SevenNet-l3i5 (machine-learned potential) gives MnAl2Si (P63/mmc, no. 194) (remark: without LO-TO splitting) a top optical phonon of 354 cm⁻¹.
GAM gives TiIr (Cmmm, no. 65) (+1.5% (001) biaxial strain, out-of-plane dimension fixed) (remark: without LO-TO splitting) a top optical phonon of 290 cm⁻¹.
rVV10 gives LiMn3S4F2 (P-3m1, no. 164) (uniaxially strained by -1% along [11-20]) (remark: without LO-TO splitting) a top optical phonon of 348 cm⁻¹.
LDA gives CaY2InO (P4/mmm, no. 123) (remark: without LO-TO splitting) a top optical phonon of 417 cm⁻¹.